Computed values

| compound | space group | case | method | remark | E_b(solute–vacancy), with E_b > 0 for attraction [eV] |
|---|---|---|---|---|---|
| Al1 Sc1 | Pm-3m | Ga diffusion by exchange with a vacancy, begun from Ga on an Sc site and an Sc vacancy, lowest pair configuration with Ga relocated to an Al site | optB86b-vdW on r²SCAN geometries | not checked against measurements; the host rearranges differently round the pair and the lone vacancy | 0.37 |
| Ni2Al3 | P-3m1 | Ti migration by the vacancy mechanism, on Ni's site, paired with a vacancy of Ni | PBEsol on r²SCAN geometries | not checked against measurements | 1.34 |